Calculated properties

With r²SCAN, we obtain for cubic Ga1 Sr1 (Pm-3m) a ρ of 4.42 g/cm3, a decomposition energy (negative if stable) of 106 meV atom⁻¹, a cohesive energy of 2.71 eV/atom and a N(EF) of 0.13 per eV per atom.

With r²SCAN, we obtain for monoclinic Se2 Te1 (C2) a ρ of 5.08 g/cm3, a decomposition energy (negative if stable) of -3 meV atom⁻¹ and a cohesive energy of 2.45 eV/atom.

Calculations on orthorhombic In1 Pd3 (Pmmn) with LDA yield a ρ of 11.86 g/cm3 and a N(EF) of 0.36 per eV per atom.

In experiments on LiBaH3 (Pm-3m), the density is 3.756 g/cm³ (perovskite, X-ray powder diffraction). Calculations on cubic barium lithium hydride (Pm-3m) with r²SCAN yield a ρ of 3.83 g/cm3, a decomposition energy (negative if stable) of -58 meV atom⁻¹ and a cohesive energy of 2.75 eV/atom.